Computed values

At the r²SCAN+rVV10 level, trigonal Cd1 Cl6 Na1 Tl1 (space group P3̄1c, No. 163) shows an ab-plane hole mass of 11 m_0 and a c-axis hole effective mass of 8.4 m_0.